| formula | case | functional | remark | result |
|---|---|---|---|---|
| clean (111) surface of platinum | tetraisopropoxohafnium adsorbed, supercell area 1.67 nm², p_gas = 10 Pa | transition-state theory on r2SCAN+rVV10 | its electronic state is in doubt | base-10 logarithm of the equilibrium fractional coverage of the intact adsorbate at 250 °C, without reactions 0.0 |
| pristine TiN(100) | reaction Ru(acac)2(CO)2 → Ru(acac)(CO)2* + acac* (Ru(acac)2(CO)2 = bis(acetylacetonato)dicarbonylruthenium), supercell area 1.78 nm², p_gas = 10 Pa | transition-state theory on optB88-vdW//r2SCAN+rVV10 | r2SCAN+rVV10 missed its lab check on sticking probabilities; from a constrained structure, not a true saddle; the adsorbed molecule has a nearly broken bond; with estimated vibrations | decadic logarithm of the rate coefficient in s⁻¹ for reaction out of the adsorbed state at 250 °C -21.8 |
| GaN(0001), with OH on three in four of the top Ga atoms and H2O on the rest | reaction Ru(tmm)(CO)3 → Ru(tmm)(CO)2* + CO (Ru(tmm)(CO)3 = tricarbonyl(trimethylenemethane)ruthenium), 1.05 nm² cell, gas at 10 Pa | transition-state theory on ωB97M-V//r2SCAN+rVV10 | r2SCAN+rVV10 missed its lab check on sticking probabilities; the polar slab has an unscreened field; the slab has a lower form | Arrhenius activation energy of the surface reaction starting from the adsorbed state at 250 °C 1.56 eV; decadic logarithm of the rate coefficient in s⁻¹ for reaction out of the adsorbed state at 250 °C -1.9; log10 kr (reverse reaction, kr in s⁻¹) at 250 °C 7.5; log10 of the reactive sticking probability at 250 °C -14.9 |
| amorphous Si₃N₄ bearing 4.3 fluorine atoms and 4.3 NH groups per square nanometer | reaction N-H* + Ru(dmbd)(CO)3 → N-Ru(CO)3(dmbd·H)* (Ru(dmbd)(CO)3 = tricarbonyl(2,3-dimethylbutadiene)ruthenium), supercell area 1.16 nm², p_gas = 10 Pa | transition-state theory on ωB97M-V//r2SCAN+rVV10 | r2SCAN+rVV10 missed its lab check on sticking probabilities; its edge-sharing tetrahedra may be unusually reactive; one patch of a glass that a learned potential made; the product can fall back, so it assumes a further step that takes 1 s; the slab has a lower form; with estimated vibrations | lg(r_net / s⁻¹) per site, competing pathways excluded, T = 150 °C -19.2; lg(r_net / s⁻¹) per site, competing pathways excluded, T = 250 °C -16.0; lg(r_net / s⁻¹) per site, competing pathways excluded, T = 350 °C -13.9; lg(r_net / s⁻¹) per site, competing pathways excluded, T = 450 °C -13.6 |
| non-crystalline Al₂O₃ with an areal fluorine density of 7.2 atoms nm⁻² | reaction [C6H6N]H* + Hf(NMe2)4 → [C6H6N]Hf(NMe2)3* + HNMe2 (Hf(NMe2)4 = tetrakis(dimethylamido)hafnium) at a full inhibitor layer of aniline (bound by aniline → aniline*; 0.9 per nm²), supercell area 1.11 nm², p_gas = 10 Pa | transition-state theory on optB88-vdW//r2SCAN+rVV10 | not checked against measurements; an unconfirmed saddle; one patch of a glass that a learned potential made; the slab has a lower form; with estimated vibrations | Arrhenius activation energy of the surface reaction starting from the adsorbed state at 250 °C 0.53 eV; decadic logarithm of the rate coefficient in s⁻¹ for reaction out of the adsorbed state at 250 °C 8.0; log10 kr (reverse reaction, kr in s⁻¹) at 250 °C 7.6; log10 of the reactive sticking probability at 250 °C 0.0 |
| distorted bare cubic TaN(100) surface | reaction [C2H3O2]* + MoO2Cl2 → Cl* + [C2H3O2]MoO2Cl* at a full inhibitor layer of acetic acid (bound by AcOH → C2H3O2* + ½ H2; 5.2 per nm²), supercell area 1.54 nm², p_gas = 10 Pa | transition-state theory on optB88-vdW//r2SCAN+rVV10 | not checked against measurements; an unconfirmed saddle; in the adsorbed product the ligand only bridges to the surface; its electronic state is in doubt; the adsorbed precursor is ionized, so this holds only at about one per cell; the ideal slab's distortion is peculiar to this cell; the product can fall back, so it assumes a further step that takes 1 s; with estimated vibrations | lg(r_net / s⁻¹) per site, competing pathways excluded, T = 250 °C -9.7; lg(r_net / s⁻¹) per site, competing pathways excluded, T = 400 °C -10.9; lg(r_net / s⁻¹) per site, competing pathways excluded, T = 550 °C -11.6 |
| wurtzite-phase ZnO(0001) hydroxylated to a coverage of 5.6 bridge-bonded OH per nm² | reaction O-H* + Ru(EtCp)2 → O-Ru(EtCp)* + EtCpH (Ru(EtCp)2 = bis(ethylcyclopentadienyl)ruthenium) at a full inhibitor layer of aniline (bound by aniline + OH* → C6H6N* + H2O; 4.9 per nm²), supercell area 1.44 nm², p_gas = 10 Pa | transition-state theory on HSE06-D3(BJ)//r2SCAN+rVV10 | not checked against measurements; from a constrained structure, not a true saddle; its electronic state is in doubt; the final products' energy is unknown; the polar slab has an unscreened field; with estimated vibrations | lg(r_net / s⁻¹) per site, competing pathways excluded, T = 150 °C -120.7; lg(r_net / s⁻¹) per site, competing pathways excluded, T = 250 °C -97.9; lg(r_net / s⁻¹) per site, competing pathways excluded, T = 350 °C -82.4 |
| bare W(110) | TaCl5 adsorbed on a full inhibitor layer of aniline (bound by aniline → C6H6N* + ½ H2; 2.7 per nm²), less one molecule per cell,, 1.48 nm² cell, gas at 10 Pa | transition-state theory on r2SCAN+rVV10 | not checked against measurements; with estimated vibrations | base-10 logarithm of the equilibrium fractional coverage of the intact adsorbate at 400 °C, without reactions 0.0 |